First-principles data

1. orthorhombic MoW₂Si₆ (C222): PET-OMat-S (machine-learned potential) lowest Γ-point phonon frequency excluding acoustic modes (imaginary reported as negative) 142.2 1/cm
2. rhombohedral Pb₂GeSi (R3m): PET-OMat-S (machine-learned potential) lowest Γ-point phonon frequency excluding acoustic modes (imaginary reported as negative) 36.94 1/cm
3. tetragonal HgPb₂H₆ (I4/mmm): PET-OMAD-S (machine-learned potential) lowest Γ-point phonon frequency excluding acoustic modes (imaginary reported as negative) -515.9 1/cm
4. orthorhombic Co₂Fe₂Mn (Fmmm): MEAM (force field) (remark: doubtful: it relaxed to a cell whose proportions differ from the given one's by over 8%) lowest Γ-point phonon frequency excluding acoustic modes (imaginary reported as negative) 64.07 1/cm
5. CoPt3GeSi3 (Pm): SevenNet-0 (machine-learned potential) lowest Γ-point phonon frequency excluding acoustic modes (imaginary reported as negative) 43.40 1/cm
6. tetragonal Rb₂Ge₂Cl₃Br₃ (P4̄m2): DFT-LDA lowest Γ-point phonon frequency excluding acoustic modes (imaginary reported as negative) -108.7 1/cm
7. Na2KBiF6 (Fm-3m): PET-MAD-S 1.6 (machine-learned potential) lowest Γ-point phonon frequency excluding acoustic modes (imaginary reported as negative) -146.6 1/cm
8. orthorhombic HfZrPb₂O₆ (Pmm2): SevenNet-l3i5 (machine-learned potential) lowest Γ-point phonon frequency excluding acoustic modes (imaginary reported as negative) -49.08 1/cm
9. ferruccite (NaBF₄) (Cmcm), +2% biaxial strain in the (001) plane, other dimensions held: DFT (PBE) lowest Γ-point phonon frequency excluding acoustic modes (imaginary reported as negative) 37.73 1/cm, mean electronic dielectric constant ε∞ 1.724, orientationally averaged refractive index in the long-wavelength limit 1.313 [expt.: unstrained NaBF4 (orthorhombic, Cmcm): refractive index = 1.3012 (at 589 nm, middle principal value)]
10. rhombohedral HfAl₂SrO₆ (R32): DFT (PBE) lowest Γ-point phonon frequency excluding acoustic modes (imaginary reported as negative) -225.0 1/cm
11. Al2PSb (P-4m2), +3.6% shear strain between [110] and [001]: DFT (PBEsol) lowest Γ-point phonon frequency excluding acoustic modes (imaginary reported as negative) 90.32 1/cm
12. zincite (ZnO), -2.4% biaxial strain in the (0001) plane, other dimensions held: SevenNet-l3i5+D3(BJ) (machine-learned potential) lowest Γ-point phonon frequency excluding acoustic modes (imaginary reported as negative) 78.45 1/cm